DFT results

According to DFT (r2SCAN), the recoil ejection of WH from the surface of initially bare W(110), then modified (added H: 28.3 per nm²) (kick along the outward normal to the group WH as a whole, which has 10 W-W and 4 W-H bonds to the surface and whose W lies 1.73 Å below the highest atom, 0.85 nm² cell at 0 K) has a mean Bader charge ⟨q_W⟩ of its bonding partners before the recoil of 0.30 e.